Formula; Space group; Theory; Result
BaAuF4; I4/mcm; DFT-HSE06; theoretical VBM–CBM gap 2.99 eV
Zr5Pb3; P63/mcm; DFT-r2SCAN; "ε2^inter(0.5 eV) 47; ε2^inter(0.75 eV) 29; ε2^inter(1 eV) 19; ε2^inter(1.25 eV) 22; ε2^inter(1.5 eV) 24; ε2^inter(2 eV) 20"